Pb$_3$S$_2$Se (I4/mmm), +1% (001) biaxial strain, out-of-plane dimension fixed
functional: PBEsol
average nearest-neighbor distance: 2.951 angstrom
smallest first-neighbour distance of selenium: 3.018 angstrom
first-shell Se bond distance (max.): 3.043 angstrom